Compound & Space group & Theory & ΔE$_f$ [eV atom⁻¹] \\
\hline
LiMgB$_3$C$_3$ & P6$_3$22 & r2SCAN meta-GGA & -0.3 \\
Li$_2$MgMo$_6$CN$_8$ & R3m & r2SCAN meta-GGA & -0.7 \\
Tl$_3$InSb$_2$Te$_2$Se$_4$ & P-3m1 & r2SCAN meta-GGA & -0.4 \\
HfTaCP & Pm & r2SCAN meta-GGA & -1.1 \\
LuB$_3$O$_6$ & R3c & r2SCAN meta-GGA & -2.9 \\
Ag$_2$ZnSiO$_4$ & I-4 & r2SCAN meta-GGA & -1.6 \\
zirconium tin oxide (Zr$_3$SnO$_8$) & I-42m & r2SCAN meta-GGA & -3.2 \\
sodium thallium zinc oxide (NaTlZn$_3$O$_4$) & P2$_1$/c & r2SCAN meta-GGA & -1.4 \\
Ca3Ga2Si3O12 & Ia-3d & r2SCAN meta-GGA & -3.0 \\
LiCu5AgBe3 & P4mm & r2SCAN meta-GGA & -0.1 \\
Li$_3$ScTi$_4$Co$_2$Ni$_3$Ge$_5$ & P1 & r²SCAN+rVV10 & -0.6 \\
MoSiSe$_2$S$_2$ & P3m1 & rev-vdW-DF2 & -0.6 \\
Y$_5$Si$_3$O$_{12}$N & P2$_1$/m & r2SCAN meta-GGA & -3.4 \\
iron nickel silicide (Fe$_2$NiSi) & Fm-3m & OFR2 & -0.2 \\
Li-Mg-Cu-Ga compound LiMgCuGa & F-43m & GGA-PBEsol & -0.2 \\
cobalt palladium telluride (Co$_2$PdTe$_4$) & Fd-3m & r2SCAN meta-GGA & -0.2 \\